Simulation summary

With PET-OMat-S (machine-learned potential), we obtain for the (110) surface of Fe3CoPtNi (P4mm) (7.5 Å film) a specific surface energy of 2.2 J/m².
With r2SCAN, we obtain for the (010) surface of BaRh2In5 (Immm) (11.7 Å film) an electronic DOS in a window of about ±0.2 eV centered on the Fermi energy of 0.572 states/eV per atom.
Calculations on a (010) slab of Li2TlCl3 (Immm, no. 71) (5.1 Å thick) with vdW-DF-C09 yield a specific surface energy of 0.3 J/m².
Calculations on Mn2Fe (C2/m, no. 12) with MACE-MPA-0 (machine-learned potential) yield a volume of 11 Å^3/atom.